Computed values

Within VASP (PBEsol with hybrid band edges), MoSe2, doped with 10^20.7 cm⁻³ Nb, grown at 700 °C with anion share 0.6 (remark: an upper limit) is found to have a log10 of the compensating charge concentration in cm⁻³ of 12.
CdTe, doped with 10^18 cm⁻³ Li, grown at 600 °C with anion share 0.2 was studied in VASP (PBEsol with hybrid band edges), where its log10 hole carrier concentration (cm-3) equals 14.57, its log10 of the compensating charge concentration in cm⁻³ equals 17.69, its common logarithm of the solubility per cubic centimeter equals 20.64 and its supersaturation expressed as a chemical potential difference equals -0.387 eV.
Within r2SCAN+rVV10, Rb2ThB6O12 [R-3] is found to have a net magnetization of 0.00 μB/atom.
orthorhombic rubidium zirconium oxide (Rb2ZrO3) [No. 64] was studied in DFT (r2SCAN), where its mean atomic volume equals 22.1 Å³/atom.